CoSi (cobalt monosilicide) in #198, B20 structure, in tension along [100], other stresses relaxed
functional: r2SCAN meta-GGA
d(Co–Si) of the most stretched bond at tensile strain ε = 27.5%: 3.349 Å
d(Co–Si) of the most stretched bond at tensile strain ε = 30%: 3.596 Å